- MoSi2-type Au2Al(001) slab, 8.8 Å thick: vdW-DF-cx work function φ 4.38 eV
- NbW(100) slab [Cmmm, #65], 9.6 Å thick: WC work function φ 3.28 eV
- ordered NiGe0.5Si0.5(010) slab [Pmc21, #26], 17.0 Å thick: LDA work function φ 4.45 eV
- TiSi, (100) film, about 10 Å thick, with Al for the outermost Si: vdW-DF2 work function φ 3.18 eV
- TiPtSi(010) slab [Pnma, #62], 3.8 Å thick: PBEsol work function φ 4.52 eV
- AgAl [R-3m], (11-20) surface, 5.8 Å film: PBEsol work function φ 4.02 eV
- Al, (111) film, ca. 12 Å thick: r²SCAN work function φ 4.12 eV
- ordered ZrTe0.5S0.5Se, sheet: RPBE (remark: doubtful) work function φ 4.96 eV
- γ′-WCo3(111) slab, 4.1 Å thick: PBE work function φ 5.03 eV
- B20 RuSi(001) slab, 11.8 Å thick: HSE06 work function φ 4.71 eV
- CaC2(001) slab [Cmcm, #63], 4.8 Å thick: PBE work function φ 2.43 eV
- TaNb3C2S4, sheet: r²SCAN (remark: doubtful) work function φ 5.73 eV
- Nb2TaMoS4Se4, sheet: r²SCAN work function φ 5.83 eV
- SrCu2Sb2(100) slab [P4/nmm, #129], 6.9 Å thick: vdW-DF work function φ 4.00 eV
- TaSn2S3Se3, sheet: PBE (remark: doubtful) work function φ 5.43 eV
- GeTe, Ga_Ge in a sheet, Ga doping level: 25%: r²SCAN (remark: doubtful) work function φ 4.29 eV
- Cu2STe [P4mm], sheet, 1 layer: PBE+D3(BJ) (remark: doubtful) work function φ 6.12 eV
- WMoTe4 [Pmn21], sheet, 4 layers: r2SCAN+rVV10 work function φ 4.71 eV
- HfVS4 [P2/m, #10], sheet, 2-layer: PBE+D3(BJ) work function φ 5.86 eV
- ordered Ta0.5Nb0.5C(11-20) slab [R-3m, #166], 9.5 Å thick: PBEsol work function φ 4.16 eV
- FePTe3, V_P[0] in a sheet, calculated in a cell of 30 atoms: PBEsol work function φ 4.59 eV
- HfTaN2 [P-6m2], (11-20) surface, 7.6 Å film: PBE work function φ 4.10 eV
- ScSbSeTe2, Se_Sb[0] in a sheet, calculated in a cell of 35 atoms: PBEsol (remark: doubtful) work function φ 5.14 eV
- MoSn2 [P6222], (0001) surface, 9.9 Å film: PBEsol work function φ 4.25 eV
- HfSeTe, I_Te in a sheet, I doping level: 25%: PBEsol (remark: doubtful) work function φ 4.44 eV
- ZrWGe2Si2(010) slab [Amm2, #38], 4.8 Å thick: PBE work function φ 4.06 eV
- HfTaTe4 [P2/m, #10], sheet, 2-layer: PBE+D3(BJ) work function φ 4.46 eV
- NiCuZn2 [Pmmm], (110) surface, 8.4 Å film: vdW-DF-C09 work function φ 4.47 eV
- Nb2Mo3 [C2/m], (100) surface, 6.5 Å film: r2SCAN+SOC work function φ 4.00 eV
- rock-salt CdO(001) slab, 20.9 Å thick: PW91 (remark: doubtful) work function φ 4.85 eV
- NiB [Cmcm], (001) surface, 5.9 Å film: PBE work function φ 5.07 eV
- FeNiB2 [P21/m], (010) surface, 9.1 Å film: PBEsol work function φ 5.30 eV